Computed values

## HfTi2N4 (Cmcm), neutral Ti-site vacancy, 42-atom host supercell
r2SCAN results
density of states within about 0.4 eV of the Fermi level: 0.225 states/eV per atom

## BaPdGa6 (P4/mmm)
HSE06 results
density of states within about 0.4 eV of the Fermi level: 0.258 states/eV per atom

## Ba4Ga (I4/m)
r2SCAN results
density of states within about 0.4 eV of the Fermi level: 0.962 states/eV per atom

## Ba2CaCu2ZnO6 (P4/mmm)
HSE06 results
density of states within about 0.4 eV of the Fermi level: 0.097 states/eV per atom

## SrNi2Ge (P6_3/mmc)
HSE12s results
density of states within about 0.4 eV of the Fermi level: 0.440 states/eV per atom

## ordered Sn0.5Si3Ge2.5C (R3m)
PBEsol results
density of states within about 0.4 eV of the Fermi level: 0.091 states/eV per atom

## AuAl (P-6m2), In substituting for Al, 5.56% In
r2SCAN+D4 results
density of states within about 0.4 eV of the Fermi level: 0.282 states/eV per atom

## CaLaPt4 (F-43m), neutral Pt-site vacancy, 24-atom host supercell
HSE06 results
density of states within about 0.4 eV of the Fermi level: 0.489 states/eV per atom